Computed values

We ran ωB97M-V//r2SCAN+rVV10 on the etch step (*Ge)2(*SiF)GeF + HF(g) → (*Ge)(*SiF)GeF2 + *GeH (HF breaking the Ge-Ge back bond) on Si₀.₅Ge₀.₅(100)-(2×1), with one F on each dimer atom (cell area 1.22 nm²) (remark: r2SCAN+rVV10 missed its lab check on barriers; one random arrangement of the alloy) and found that its activation barrier (from the adsorbed state) is 1.90 eV, its transition-state energy (relative to the separated reactants) is 1.34 eV and its reverse barrier is 1.24 eV.